DFT results

HSE06 gives a neutral Zn vacancy (site 3 of 4) in Sr3Zn11 (C2/m) (28-atom cell, Sr-rich) (remark: doubtful: it includes the strain energy of another functional's geometry) an energy of formation of 0.45 eV. PBEsol predicts that Sr substituting for Y (next to 2 Al, 10 Y and 1 Zn) in Y8ZnAl2 (P-1) (1 in 24) has a density of states within about 0.4 eV of the Fermi energy of 1.056 states/eV per atom. r2SCAN predicts that ZnPtSr (11-20) (P63/mmc) (6.5 Å thick layer) (remark: doubtful) has a density of states within about 0.2 eV of the Fermi energy of 0.418 states/eV per atom. LDA gives an In-on-Ga substitution in GaMg (P-6m2) (1 in every 18 substituted) (remark: doubtful) a density of states within about 0.4 eV of the Fermi energy of 0.341 states/eV per atom. HSE06 gives a Cu-on-Ga substitution (site 1 of 2) in hexagonal Ga2S3 (1 in every 12 substituted) a unit cell dimension a of 6.492 Å, a cell length c of 18.10 Å, an average nearest-neighbor distance at the 4-coordinate dopant site of 2.357 Å and a lattice volume change on a per-atom basis of -1.137 %. r2SCAN predicts that a film with its surfaces parallel to the (100) planes of Sn6Au2Pd (around 10 Å in thickness, indices relative to the ordered structure's axes, outermost Sn exchanged for Ge) has an E_vac − EF of 4.63 eV. HISS predicts that Ca2PN3 (001) (Cmce) (5.6 Å thick layer) has an ionization potential (IP) of 5.03 eV. r²SCAN+D3(BJ)+SOC gives SnPdPt6 (P4/mmm) a density of states within about 0.4 eV of the Fermi energy of 0.904 states/eV per atom.